## W3Mo6MnCr2 (Imm2)
DFT-r2SCAN results
average nearest-neighbor distance around Mn (CN = 8): 2.672 angstrom

## Ta8MnMo (P-1)
DFT-r2SCAN results
average nearest-neighbor distance around Mn (CN = 8): 2.714 angstrom